Ru(chd)(CO)3 adsorbed on Ru(10-15), chd: 1,3-cyclohexadiene
functional: r²SCAN+rVV10//rev-vdW-DF2
remark: the same calculation in rev-vdW-DF2 missed its lab check on binding energies; some starts fell apart, so it may be short-lived
harmonic free energy of adsorption at 10 Pa (200 °C): -3.12 eV
harmonic free energy of adsorption at 10 Pa (300 °C): -2.77 eV
harmonic free energy of adsorption at 10 Pa (400 °C): -2.43 eV

isolated slab with 8 metal-atom layers built from bulk ferroelectric Pca21 HfO2 in the (101) orientation, polar c axis, coverage of 3 NH3 per 36 Å² on each face
functional: r²SCAN+rVV10
remark: not checked against measurements; it may have no barrier to the lower form; only metastable
change from the bulk in the spacing between cation layers 1 and 2 (counted from the polarization's positive face): -16.2 %
change from the bulk in the spacing between cation layers 2 and 3 (counted from the polarization's positive face): 6.0 %
change from the bulk in the spacing between cation layers 3 and 4 (counted from the polarization's positive face): -0.5 %
change from the bulk in the spacing between cation layers 4 and 5 (counted from the polarization's positive face): 1.6 %
change from the bulk in the spacing between cation layers 5 and 6 (counted from the polarization's positive face): 1.6 %
change from the bulk in the spacing between cation layers 6 and 7 (counted from the polarization's positive face): 5.0 %

aqueous-phase ligand exchange [Zn(H2O)6]²⁺ + SO4²⁻ → [Zn(SO4)(H2O)5] + H2O, ligand, in any protonation state: sulfate
functional: ωB97M-V/SMD//B3LYP-D4 with 12 explicit outer waters
remark: this method missed its lab check; the method's mean absolute error on like measurements is 1.8 log units
log10 of the binding constant at 25 °C: 3.3
standard Gibbs energy of reaction at 25 °C: -18.9 kJ/mol

α-cristobalite SiO2(101) with 4.9 Q³ silanols/nm², surface O atom (bonded to H and Si, and to Mg of the adsorbate; level with the adsorbate-free surface's top heavy atom) beside the adsorbed product of the step O-H* + MgCp2 → O-Mg(C5H5)* + CpH, surface coverage 0.61 nm⁻²
functional: HSE06 ΔSCF on r²SCAN+rVV10 geometries
remark: its lab check passed, but had no case like this; the product may have lower forms
core-level O 1s binding energy (from the vacuum level of the adsorbate-free surface, calibrated to one measured line): 539.68 eV
core-level O 1s binding-energy shift (relative to the substrate's own line): 1.73 eV

Al at the Σ9 (221)[1-10] symmetric tilt grain boundary in fcc Cu, one solute atom per 0.77 nm²
functional: RPBE
remark: only its sign in r2SCAN was checked against measurements
Rice-Wang change in the work of separation per solute atom (negative if embrittling) (solute at its most stable site on either fracture surface): -0.02 eV

gas-phase dissociation GeH(OMe)⁻ → Ge(OMe) + H⁻
functional: ωB97M-V//ωB97X-D3(BJ)
remark: not checked against measurements
dissociation energy at 0 K: 2.71 eV

Ni(iPr-dad)2 adsorbed on Al/Ni-terminated NiAl(110), iPr-dad: 1,4-diisopropyl-1,4-diazabutadiene
functional: detailed balance with unit sticking on r²SCAN+rVV10//rev-vdW-DF2
remark: the same calculation in rev-vdW-DF2 missed its lab check on binding energies
log10 of the desorption rate constant in s⁻¹ (200 °C): 6.2
log10 of the desorption rate constant in s⁻¹ (300 °C): 8.3
log10 of the desorption rate constant in s⁻¹ (400 °C): 9.7

bare Ru(0001) versus amorphous Si3N4 with 4.3 F and 4.3 NH per nm², initial uptake of tricarbonyl(trimethylenemethane)ruthenium after the inhibitor (dimethylamino)trimethylsilane (100 Pa; a full layer wherever it stays), at 10 Pa precursor
functional: transition-state theory on optB88-vdW//r²SCAN+rVV10 (no better than guessing on published processes)
remark: r2SCAN+rVV10 missed its lab check on sticking probabilities; first steps on ideal surfaces, not a film's selectivity; one patch of a glass that a learned potential made; the slab has a lower form; this approach missed its lab check on selectivity; uptake on Ru(0001) is rough; uptake on fluorinated Si3N4 may be too low
log10 of the uptake rate on Ru(0001) over that on fluorinated Si3N4 (150 °C): -1.5

GdScO3 in its perovskite form, film with -3% equibiaxial strain in the (001) plane, P21/m symmetry, axes a_pc ≤ b_pc, monodomain, cell fully clamped, 0 K
functional: LDA
remark: not checked against measurements
lowest principal static permittivity: 18.5
middle principal static permittivity: 28.2
highest principal static permittivity: 30.8

pristine W(110), reaction BuCCH → C6H9* + H* (by C-H scission; BuCCH = 1-hexyne), cell footprint 1.13 nm², gas pressure set to 10 Pa
functional: transition-state theory on r²SCAN+rVV10
remark: this method missed its lab check on sticking probabilities; assumes that the H is carried off
log10 of the net rate per site in s⁻¹, ignoring competing reactions (150 °C): 0.7
log10 of the net rate per site in s⁻¹, ignoring competing reactions (250 °C): 3.1
log10 of the net rate per site in s⁻¹, ignoring competing reactions (350 °C): 4.2
log10 of the net rate per site in s⁻¹, ignoring competing reactions (450 °C): 4.3

the gas-phase reaction YCl2(OEt) → YCl2 + OEt
functional: a collision-limit estimate on ωB97M(2)//PBE0-D3(BJ)
remark: not checked against measurements
log10 of an upper bound on the high-pressure rate constant in s⁻¹ (200 °C): -35.0
log10 of an upper bound on the high-pressure rate constant in s⁻¹ (300 °C): -25.6
log10 of an upper bound on the high-pressure rate constant in s⁻¹ (400 °C): -18.9

the gas-phase dissociation Ni(CO)2(PH3) → Ni(CO)(PH3) + CO
functional: CCSD(T)//ωB97X-D3(BJ)
remark: not checked against measurements; some of this molecule's thresholds have a large triples correction
bond dissociation energy at 0 K: 1.51 eV

HI(ads) on the mixed Sc–Si termination of ScSi(010) (unit cell edges c < a < b)
functional: RPBE//rev-vdW-DF2
remark: the same calculation in rev-vdW-DF2 missed its lab check
adsorption energy (negative if bound): -0.23 eV

gaseous WF5(SH), name: pentafluoro(sulfanyl)tungsten
functional: ωB97M-V without VV10//ωB97X-D3(BJ)
dipole moment: 1.94 D

MgO in the B1 (NaCl) phase, (001) epilayer with -1% biaxial strain, sp. gr. I4/mmm, pseudocubic a ≤ b
functional: PBEsol
remark: not checked against measurements
lattice constant a: 4.168 Å
lattice constant b: 4.168 Å
lattice constant c: 4.237 Å
volume per formula unit: 18.41 Å³

amorphous indium gallium zinc oxide with an atomic ratio of In:Ga:Zn = 3:1:2, O atom (bonded to 2 In and 2 Zn; 2.81 Å from the defect) at an O vacancy holding two H (charge 0; as two H on metals; the missing O was bonded to 1 In, 1 Ga and 2 Zn; nearest metals Zn at 1.9 Å, Ga at 1.9 Å, Zn at 2.2 Å, In at 2.8 Å and Ga at 3.4 Å)
functional: r²SCAN
remark: such values missed their lab check; a learned potential made the glass
quadrupole coupling C_Q of ¹⁷O: -1.17 MHz
field-gradient asymmetry η: 0.82